Se3S [C2], C2 order with 50% unlike pairs by HSE06+D3 => energy relative to the P1 ordering -8.043 meV atom⁻¹
monoclinic Cd2SnSe3S [Cc] by hybrid DFT (HSE06) => energy relative to the P1 ordering 73.92 meV atom⁻¹